Computed values

Formula; Symmetry; Method; Remark; Result; lab value
SnBr2; C2/m; r2SCAN+rVV10; -; "crystal density 4.939 g cm⁻³; mean NN distance 2.887 Å; cell parameter a 13.16 Å; length of lattice vector b 4.261 Å; lattice constant c 10.02 Å; interaxial angle β in the conventional cell 91.86 degrees"; SnBr2 (Pnma): density = 4.92 g/cm³
In3BiSb4O12; P1; r²SCAN; -; "crystal density 5.714 g cm⁻³; mean NN distance 2.016 Å; length of lattice vector b 5.734 Å; lattice constant c 11.32 Å; average distance from Bi to its 5 nearest neighbors 2.285 Å; average distance from In to its 5 nearest neighbors 2.124 Å"; -
Mn2Fe2In3Ga; Fmmm; GGA-PBEsol; not the ground state; "crystal density 8.645 g cm⁻³; mean NN distance 2.769 Å; cell parameter a 7.775 Å; length of lattice vector b 7.890 Å; lattice constant c 7.963 Å; average distance from Ga to its 12 nearest neighbors 2.785 Å"; -
Mn3Al2Sn; P-3m1; r²SCAN; -; "crystal density 6.151 g cm⁻³; mean NN distance 2.626 Å; cell parameter a 4.374 Å; lattice constant c 5.500 Å; average distance from the Mn site to its first coordination shell 2.848 Å"; -